Crystal  Space group  System  Theory  Result
InGaO₃  R3̄c  -  MACE-MPA-0 (machine-learned potential)  energy of formation -1.75 eV/atom
SnGeSe₂  P4/mmm  -  GGA-PBEsol  energy of formation -0.31 eV/atom
Sc7CCl12  R-3  at 8 GPa  GGA-PBE  theoretical band gap 0.00 eV
Nb2AsP  Imm2  -2.25% biaxial strain in the (001) plane, other dimensions held  LAK  density of states within about 0.2 eV of the Fermi level 0.142 states/eV per atom